Formula	Symmetry	Case	Functional	Remark	Result	observed
Cr2S3Se	P3m1	-	PET-OMat-S+D3(BJ) (machine-learned potential)	without LO-TO splitting	highest optical phonon frequency at Γ 499 1/cm	-
rock-salt ScN	-	(110)-plane biaxial strain: +1.5%	HSE06 hybrid DFT	-	computed band-gap energy 0.86 eV	unstrained ScN (Fm-3m): band gap 0.9 eV
MoHf2Se3Te3	No. 156	-	r2SCAN+rVV10	-	D_calc 7.571 g/cm3; mean NN distance 2.712 Å; a-axis length 3.720 Å; lattice parameter c 19.63 Å; mean distance d_avg of the 6 nearest atoms from the Mo site 2.763 Å	-
YZnGa	Imm2	-3% uniaxial strain along [001]	r2SCAN meta-GGA	-	density of electronic states g(E) within roughly 0.2 eV on either side of the Fermi level 0.564 states/eV per atom	-
AgAuPd6	No. 123	at the lattice parameters of Pd6AuCu	HISS+SOC	-	computed band-gap energy 0.00 eV	-
C10H24P2O4	No. 12	-	rVV10	doubtful	hole eff. mass (directional harmonic avg.) 3.119 m0	-
SnHgCuAgTe4	No. 82	+1.5% strain applied along the [100] axis	PBEsol0	doubtful: the run may have ended in a false, metastable or unconverged electronic or spin state	computed minimum vertical band gap 0.202 eV	-
BiInTe2	No. 15	-	mBEEF	doubtful: it includes the strain energy of another functional's geometry	formation energy -0.05 eV per atom	-